Computed values

Crystal & Space group & System & Theory & Result \\
\hline
Ag$_2$GeS$_2$Te & Imm2 & (010) slab & r2SCAN+rVV10 & surface energy 0.40 J/m² \\
TaNbO4 & C2/m & - & DFT (r2SCAN) & bulk modulus 219 GPa \\
SnCl2F2 & C2/c & - & hybrid DFT (HSE06) & computed least direct gap 4.41 eV; computed band gap with spin-orbit coupling 4.23 eV \\
NbO$_{56}$Si$_8$V$_{15}$ & R3 & - & hybrid DFT (HSE06) & computed band gap with spin-orbit coupling 3.92 eV \\
CdK$_6$O$_4$ & P6$_3$mc & - & r2SCAN+rVV10 & formation energy -1.31 eV per atom \\
C$_3$Cr$_2$Nb$_2$ & C2/m & (001) slab & r2SCAN+rVV10 & work function 4.34 eV \\
InSc & P4/mmm & (101) slab & the study of adsorption in BEEF-vdW (on RPBE's structures) & spread of the adsorption energy of COOH over BEEF-vdW's ensemble 0.23 eV; spread of the adsorption energy of COOH less that of HCOO over BEEF-vdW's ensemble 0.15 eV; spread of the adsorption energy of HCOO over BEEF-vdW's ensemble 0.33 eV \\
SbSeI & Pnma & - & G0W0 from r2SCAN (with r2SCAN's spin-orbit coupling added) & computed least direct gap by G0W0 with spin-orbit coupling 2.06 eV; computed excess of the least direct gap over the band gap by G0W0 with spin-orbit coupling 0.03 eV \\
CuMn$_3$Ni$_{12}$ & P4/mmm & - & DFT (r2SCAN) & magnetic moment 1.16 μB per atom \\
Al$_8$C$_7$Hf & R-3m & - & DFT (r2SCAN) & volume 11.6 Å³ per atom \\
SnTa$_2$ & I4/mmm & (110) slab & the study of adsorption in HSE06+D4 (starting from r2SCAN's structures) & adsorption energy of O by HSE06+D4 -1.90 eV \\
PtSi15C16 & I-42m & - & DFT (r2SCAN) & formation energy -0.14 eV per atom \\